Simulation summary

When the CH3OH/Rh(211) adsorption system is calculated with detailed balance with unit sticking on optB88-vdW//rev-vdW-DF2 (remark: the same calculation in rev-vdW-DF2 missed its lab check on binding energies), the desorption rate constant at 200 °C, log10(k/s⁻¹) is 7.4, the desorption rate constant at 300 °C, log10(k/s⁻¹) is 8.8 and the desorption rate constant at 400 °C, log10(k/s⁻¹) is 9.8.
When an O atom (bonded to 1 In, 1 Ga and 2 Zn; 3.16 Å from the defect) at interstitial H (charge -1; as a hydroxyl; nearest metals Ga at 2.6 Å, Ga at 2.6 Å, Zn at 3.1 Å, Zn at 3.1 Å and Zn at 3.2 Å) in amorphous InGaZnO4 (cooled at 3 K/ps) is calculated with HSE06 on r²SCAN geometries (remark: such values missed their lab check; a learned potential made the glass; metals trap two of the electrons, and in HSE06 such forms are almost never as stable as charge +1; includes a lasting rearrangement of the glass), the C_Q (e²qQ/h) of ¹⁷O is 2.06 MHz.
We ran r²SCAN+rVV10 on single-atom Zn on a free-standing graphene monolayer with a C divacancy (remark: this method missed its lab check) and found that its binding energy at the most stable site, relative to the free atom (positive = bound) is 3.30 eV, its penetration transition-state energy vs. free atom is 0.03 eV, its E_f at the lowest-energy site (μ_Zn = bulk Zn) is -1.62 eV, its ΔE_TS for passing through the sheet (ref. bulk Zn) is 1.71 eV, its energy of the lowest-energy site referenced to the adatom on the pristine sheet is -3.16 eV and its energy relative to an adatom on the pristine sheet at the transition state for passing through is 0.17 eV.
We ran r²SCAN+rVV10 on Cu_6/NiAl(110) (clean surface) (lowest-energy flat-lying configuration) and found that its shortest Cu-Cu distance in the cluster is 2.40 angstrom, its nearest-neighbour distance to surface Ni is 2.31 angstrom, its Bader net charge on the supported cluster (positive = electron-deficient) is -1.72 e, its m_s of the cluster (Hirshfeld, net) is 0.0 μ_B and its adhesion energy from a single-point free-cluster reference at the supported geometry (positive if bound) is 10.70 eV.
When the etch step *TaCl + *Cl → TaCl2(g) (the Ta is an adatom, and takes Cl from the terrace) on Ta(110) with 3.3 Cl/nm² on the terrace (1.23 nm^2 surface supercell) is calculated with RPBE//r²SCAN+rVV10 (remark: not checked against measurements; the open-shell product is less sure), the energy of reaction with the products at infinite separation is 4.12 eV and the reaction energy of the product desorption step is 4.41 eV.
When SiMe3(NMe2) adsorbed on fluorinated monoclinic HfO2(-111), with 18.3 F per nm² (molecularly adsorbed at 0.76 per nm²) is calculated with RPBE-D3//r²SCAN+rVV10 (remark: not checked against measurements; the surface is metastable, as it has a lower form; a bond of the surface opens), the adsorbate binding energy E_b (more negative = stronger binding) is -1.54 eV.
When a lone Ru adatom on the Pt-alloyed W(110) surface, with Pt in 25% of top-layer sites is calculated with r²SCAN+rVV10 (remark: this method missed its lab check on metal adatoms; the added element's arrangement is assumed), the adatom adsorption energy E_ads (gas-phase atom as zero, negative if bound) is -6.413 eV.
We ran vdW-DF2 on WF6 adsorbed on Ir(111)-(2×2)-O with 0.25 ML O in fcc hollows (molecularly adsorbed at 0.98 per nm²) (remark: not checked against measurements; partly dissociated, with a bond stretched by over 18%; a bond of the surface opens) and found that its adsorbate binding energy E_b (more negative = stronger binding) is -0.35 eV.
When tetragonal ZrO2 (P42/nmc) whose O sites are 3.12% vacant, uncompensated (in-plane lattice fixed to that of the (111)-oriented polar phase under 0% biaxial strain, own lowest-energy orientation, Zr32O62 supercell) is calculated with r²SCAN (remark: not checked against measurements), the average ion-clamped dielectric constant ε_∞ is 5.53.
We ran scalar-relativistic PBE0 on a single gas-phase pair of neutral Ru and Sb atoms (most stable electronic state found, E = 0 for the dissociated atoms) (remark: not checked against measurements) and found that its interatomic potential at 0.35 Å is 8654.2 eV, its interatomic potential at 0.4 Å is 5955.1 eV, its interatomic potential at 0.45 Å is 4289.4 eV, its interatomic potential at 0.5 Å is 3190.0 eV, its interatomic potential at 0.6 Å is 1824.9 eV and its interatomic potential at 0.7 Å is 1046.3 eV.
We ran CCSD(T)//ωB97X-D3(BJ) on gaseous CoF3 (name: cobalt trifluoride) (remark: not checked against measurements; a large triples correction) and found that its IP_vert is 13.50 eV.
When the etch step (*CH2)SiF2(CH3) + HF(g) → *CH3 + SiF3(CH3)(g) (HF breaking the last Si-C back bond) on α-cristobalite SiO2(101) with 4.9 single silanols per nm² (1.63 nm² cell) is calculated with transition-state theory on HSE06-D3(BJ)//r²SCAN+rVV10 (remark: r2SCAN+rVV10 missed its lab check on barriers), the log10 of the rate of passage through the TS in s⁻¹ per free site from the gas-phase reactant at 1 Torr and 25 °C is -19.8, the log10 of the rate of passage through the TS in s⁻¹ per free site from the gas-phase reactant at 1 Torr and 250 °C is -10.1, the log10 of the rate of passage through the TS in s⁻¹ per free site from the gas-phase reactant at 1 Torr and 600 °C is -4.9, the common logarithm of the rate coefficient in s⁻¹ for crossing the barrier from the adsorbed state at 25 °C is -19.3, the common logarithm of the rate coefficient in s⁻¹ for crossing the barrier from the adsorbed state at 250 °C is -5.7 and the common logarithm of the rate coefficient in s⁻¹ for crossing the barrier from the adsorbed state at 600 °C is 1.6.